Calculated properties

formula & space group & theory & remark & excess enthalpy over a mechanical mixture of C2/m Sc3In2N5 and C2/m Sc3Ga2N5 [meV per atom] \\
\hline
Sc3InGaN5 & Cm & LAK & doubtful: it includes the strain energy of another functional's geometry & 11.38 \\